DFT results

Formula; Case; Theory; Remark; Electron energy at the peak of the ionization cross section [eV]
gaseous NCO; name: the neutral radical of the isocyanato ligand; binary-encounter-Bethe (BEB) theory on Hartree-Fock orbitals with an ωB97M-V threshold; not checked against measurements; 98
gaseous SiH3F; name: fluorosilane; binary-encounter-Bethe (BEB) theory on Hartree-Fock orbitals with an ωB97M-V threshold; not checked against measurements; 79
gaseous PhSH; name: benzenethiol; binary-encounter-Bethe (BEB) theory on Hartree-Fock orbitals with an ωB97M-V threshold; not checked against measurements; 71
gaseous c-C2H4O; name: ethylene oxide; binary-encounter-Bethe (BEB) theory on Hartree-Fock orbitals with an ωB97M-V threshold; not checked against measurements; 83
gaseous SnF3Cl; name: chlorotrifluorotin; binary-encounter-Bethe (BEB) theory on Hartree-Fock orbitals with an ωB97M-V threshold; not checked against measurements; 97
gaseous C2F; name: fluoroethynyl radical; binary-encounter-Bethe (BEB) theory on Hartree-Fock orbitals with an ωB97M-V threshold; not checked against measurements; 90
gaseous MeCH=NH; name: ethanimine; binary-encounter-Bethe (BEB) theory on Hartree-Fock orbitals with an ωB97M-V threshold; not checked against measurements; 78
gaseous SnHCl2; name: dichlorohydridotin; binary-encounter-Bethe (BEB) theory on Hartree-Fock orbitals with an ωB97M-V threshold; not checked against measurements; 64
gaseous SiF3; name: silicon trifluoride; binary-encounter-Bethe (BEB) theory on Hartree-Fock orbitals with an ωB97M-V threshold; "not checked against measurements; may be wrong, to judge by measurements"; 113
gaseous OiPr; name: isopropoxyl radical; binary-encounter-Bethe (BEB) theory on Hartree-Fock orbitals with an ωB97M-V threshold; not checked against measurements; 84
gaseous H2S; name: hydrogen sulfide; binary-encounter-Bethe (BEB) theory on Hartree-Fock orbitals with an ωB97M-V threshold; not checked against measurements; 63
gaseous SiOF; name: fluorooxosilicon; binary-encounter-Bethe (BEB) theory on Hartree-Fock orbitals with an ωB97M-V threshold; not checked against measurements; 92
gaseous Hthd; name: 2,2,6,6-tetramethyl-3,5-heptanedione (enol); binary-encounter-Bethe (BEB) theory on Hartree-Fock orbitals with an ωB97M-V threshold; not checked against measurements; 81
gaseous nPrNH2; name: propylamine; binary-encounter-Bethe (BEB) theory on Hartree-Fock orbitals with an ωB97M-V threshold; not checked against measurements; 77
gaseous c-C4F8; name: octafluorocyclobutane; binary-encounter-Bethe (BEB) theory on Hartree-Fock orbitals with an ωB97M-V threshold; "not checked against measurements; its ionization threshold is unsure"; 126
gaseous EtCOMe; name: 2-butanone; binary-encounter-Bethe (BEB) theory on Hartree-Fock orbitals with an ωB97M-V threshold; not checked against measurements; 82
gaseous SnF4; name: tin tetrafluoride; binary-encounter-Bethe (BEB) theory on Hartree-Fock orbitals with an ωB97M-V threshold; not checked against measurements; 116
gaseous tmeda; name: tetramethylethylenediamine; binary-encounter-Bethe (BEB) theory on Hartree-Fock orbitals with an ωB97M-V threshold; not checked against measurements; 77
gaseous GeH3F; name: fluorogermane; binary-encounter-Bethe (BEB) theory on Hartree-Fock orbitals with an ωB97M-V threshold; not checked against measurements; 78
gaseous CH2FCH=CH2; name: 3-fluoropropene; binary-encounter-Bethe (BEB) theory on Hartree-Fock orbitals with an ωB97M-V threshold; not checked against measurements; 86
gaseous CpH; name: cyclopentadiene; binary-encounter-Bethe (BEB) theory on Hartree-Fock orbitals with an ωB97M-V threshold; not checked against measurements; 74
gaseous N2H4; name: hydrazine; binary-encounter-Bethe (BEB) theory on Hartree-Fock orbitals with an ωB97M-V threshold; not checked against measurements; 81
gaseous SFCl; name: chlorofluorosulfur; binary-encounter-Bethe (BEB) theory on Hartree-Fock orbitals with an ωB97M-V threshold; not checked against measurements; 80
gaseous OSiMe3; name: trimethylsiloxyl radical; binary-encounter-Bethe (BEB) theory on Hartree-Fock orbitals with an ωB97M-V threshold; not checked against measurements; 78
gaseous NHSiMe3; name: trimethylsilylaminyl radical; binary-encounter-Bethe (BEB) theory on Hartree-Fock orbitals with an ωB97M-V threshold; not checked against measurements; 74
gaseous c-C4H8; name: cyclobutane; binary-encounter-Bethe (BEB) theory on Hartree-Fock orbitals with an ωB97M-V threshold; not checked against measurements; 74
gaseous CH2ClCH2Cl; name: 1,2-dichloroethane; binary-encounter-Bethe (BEB) theory on Hartree-Fock orbitals with an ωB97M-V threshold; not checked against measurements; 74
gaseous SF3Cl; name: chlorotrifluorosulfur; binary-encounter-Bethe (BEB) theory on Hartree-Fock orbitals with an ωB97M-V threshold; not checked against measurements; 102
gaseous iPrCpH; name: 1-isopropylcyclopentadiene; binary-encounter-Bethe (BEB) theory on Hartree-Fock orbitals with an ωB97M-V threshold; not checked against measurements; 74
gaseous C5F10O; name: perfluoro(3-methyl-2-butanone); binary-encounter-Bethe (BEB) theory on Hartree-Fock orbitals with an ωB97M-V threshold; not checked against measurements; 126
gaseous CHCl=CHCl; name: (Z)-1,2-dichloroethylene; binary-encounter-Bethe (BEB) theory on Hartree-Fock orbitals with an ωB97M-V threshold; not checked against measurements; 73
gaseous GeFCl; name: chlorofluorogermylene; binary-encounter-Bethe (BEB) theory on Hartree-Fock orbitals with an ωB97M-V threshold; not checked against measurements; 76